DFT results

## WMoSi3C5 (space group R3m), -4.5% biaxial strain in the (0001) plane
GGA-PBEsol results
DOS within ~0.2 eV of EF: 0.438 states/eV per atom
ΔE vs. the undeformed cell: 76.87 meV/atom
mean biaxial stress (tension positive): -25.18 GPa

## HfRu3C (space group Pm-3m), +1.6% biaxial strain in the (110) plane, other dimensions held
LAK results
DOS within ~0.2 eV of EF: 0.274 states/eV per atom

## Hf2InTe4 (space group P2/m), +3% uniaxial strain along [010], other dimensions held
HSE results
DOS within ~0.2 eV of EF: 0.337 states/eV per atom
ΔE vs. the undeformed cell: 6.036 meV/atom
uniaxial stress σ (positive in tension): 1.872 GPa

## ZrAlNi6 (space group P4/mmm), at the lattice parameters of ZrCoNi6
AM05 results
DOS within ~0.2 eV of EF: 0.792 states/eV per atom